DFT results

1. W2Ru5Co (Amm2): HSE06 density of states within about 0.4 eV of the Fermi level 0.616 states/eV per atom
2. Al₆IrLa (P4/mmm), neutral Al self-interstitial (Alᵢ), periodic cell with 32 atoms: vdW-DF-cx density of states within about 0.4 eV of the Fermi level 0.327 states/eV per atom
3. RhNiP (P4/nmm), Al substituting for Ni, 1 in 8: LDA density of states within about 0.4 eV of the Fermi level 0.346 states/eV per atom
4. Ag₂Ba (Cmmm): HSE12 (remark: doubtful) density of states within about 0.4 eV of the Fermi level 0.322 states/eV per atom
5. Ga₂ZnNi₉ (P4/mmm), Ag substituting for Ni (Ag(Ni)) (site 3 of 4), 1 of 36 replaced: r2SCAN density of states within about 0.4 eV of the Fermi level 0.729 states/eV per atom, spin polarisation near the Fermi level -52.84 %, net spin moment of the cell 12.76 μB, largest spin moment on one atom 0.537 μB
6. Y₃SeS₂ (P3̄m1): OFR2 density of states within about 0.4 eV of the Fermi level 0.472 states/eV per atom
7. Heusler FeCo₂Si, Rh substituting for Fe (Rh(Fe)), 1 of 8 replaced: HSE06 density of states within about 0.4 eV of the Fermi level 0.124 states/eV per atom, spin polarisation near the Fermi level 80.05 %, largest spin moment on one atom 3.320 μB
8. palladium phosphide sulfide (P2₁3), neutral S vacancy (V(S)), periodic cell with 24 atoms: HISS density of states within about 0.4 eV of the Fermi level 0.347 states/eV per atom